compound	theory	C-H distance in the transition state (breaking bond) [Å]	magnitude of the transition state's imaginary frequency (rigid slab) [cm-1]	net Bader charge on the adsorbate in the transition state [e]	zero-point correction to the forward barrier [eV]
the reaction CH3C(C)C(CH2)CH2* → CH3C(C)C(CH)CH2* + H* on Ru(10-15)	rev-vdW-DF2	1.64	882	-0.91	-0.15
the reaction cyclo[CH(CH2CH3)CH2CH2CH2CH2CH2]* → cyclo[C(CH2CH3)CH2CH2CH2CH2CH2]* + H* on Mo(111)	rev-vdW-DF2	1.55	842	-0.36	-0.18
CH2CHCHCH2* → CH2CHCCH2* + H* on Ir(211)	rev-vdW-DF2	1.46	735	-0.17	-0.12
the reaction CH3NH2* → CH2NH2* + H* on Al/Ir-terminated IrAl(110)	rev-vdW-DF2	1.44	844	-0.14	-0.16